LDA run on YSeF (yttrium fluoroselenide) [P63/mmc, #194] finished: computed band-gap energy = 1.66 eV
LDA run on KAuSe [Cmcm], (100) surface, 9.7 Å film finished: computed minimum direct band gap = 1.489 eV
SOGGA11 run on Fe3Mn2Ni5 [P2/m, #10], neutral Mn-on-Ni antisite (MnNi) (site 3 of 3), 30-atom cell, from the pure elements (remark: doubtful: it includes the strain energy of another functional's geometry) finished: formation energy E_f = -0.14 eV
PBEsol run on Co2MnNi [P4/mmm, #123] finished: magnetization M = 0.91 Bohr magnetons per atom
SevenNet-0 (machine-learned potential) run on La4O4PbSn3 [I4mm, #107] finished: cell volume per atom = 24.0 Å³ per atom
PBEsol run on Mg2CdZnS4 [Cm] finished: min. optical phonon freq. at Γ (imag. as negative) = 54.85 cm^-1, one-third of the trace of the high-frequency dielectric tensor = 5.060, directionally averaged long-wavelength refractive index = 2.249
HISS run on Hf2MgNi2, (100)-oriented film, about 7 Å thick (on the ordered crystal's own axes), with Zr for the outermost Hf finished: computed band-gap energy = 0.00 eV
BEEF-vdW run on TaNi5 [Cmmm], Ti substituting for Ta, 1 in 6 finished: density of electronic states g(E) within roughly 0.4 eV on either side of the Fermi level = 0.911 states/eV per atom